{"compound": "TiMnCrO6", "space_group": "P312", "method": "r²SCAN", "remark": "not the ground state", "volumetric mass density [g/cc]": 4.822, "average distance from each atom to its closest neighbor [angstrom]": 1.899, "unit cell dimension a [angstrom]": 4.811, "c lattice constant [angstrom]": 4.309, "average distance d_avg from Mn to the 6 nearest atoms [angstrom]": 1.887, "average distance d_avg from Cr to the 6 nearest atoms [angstrom]": 1.905}